Computed values

Within r²SCAN, RuYF6 in R-3 is found to have an electron DOS effective mass of 6.9 m0, a conduction band effective density of states Nc at room temperature of 4.6e+20 cm^-3, an energy separation to the next conduction band of the same spin of 1.65 eV, an E_CBM(opposite spin) − E_CBM of 1.40 eV, a hole eff. mass of 15 m0 and a m*_DOS,h of 14 m0.

Within r²SCAN, Ru6W2B in Fm-3m is found to have a number of electrons in occupied 5d states per W atom of 4.6, an EF-referenced center of mass of the occupied W 5d partial DOS of -3.23 eV, a number of electrons in occupied 4d states per Ru atom of 7.2, an EF-referenced center of mass of the occupied Ru 4d partial DOS of -3.15 eV, a number of electrons in occupied 2p states per B atom of 2.4 and an EF-referenced center of mass of the occupied B 2p partial DOS of -5.21 eV.

Within r²SCAN, Ca3ZnIn3 in C2/m is found to have a Vzz at the Zn nucleus of 4.06 ×10²¹ V/m², an electric field gradient asymmetry η at the zinc nucleus of 0.14, a modulus of the zinc nuclear quadrupole coupling e²Qq/h of 12.0 MHz and a highest nuclear quadrupole resonance frequency of zinc of 3.58 MHz.

Within r2SCAN shifted to the HSE06 gap with spin–orbit coupling, RbSnBr2Cl in I4/mcm is found to have a calculated blueshift of the absorption onset from the bandgap of 0.14 eV, a threshold energy for direct absorption of 10 per micrometer of 2.21 eV, a direct-transition absorption coefficient α(589 nm) of 5.8 per μm and an ideal PCE at 0.5 μm absorber thickness (direct transitions only) of 27.6 %.

Within HSE, Li2CsBrCl2 in Cmcm is found to have a calculated lowest direct bandgap of 6.42 eV and a calculated band gap with SOC of 6.36 eV.

ScNiPtIn in F-43m was studied in r²SCAN, where its CIELAB lightness L* equals 73, its CIELAB a* (+ red, − green) equals 3, its CIE 1976 b* coordinate equals 5 and its CIELAB chroma C* equals 6.

La7Rh4Ir in Cm was studied in r²SCAN, where its number of electrons in occupied 5d states per Ir atom equals 8.0 and its EF-referenced center of mass of the occupied Ir 5d partial DOS equals -2.70 eV.

Within r²SCAN, cubic Pb2Sb2O7 is found to have a ρ of 8.32 g/cm^3.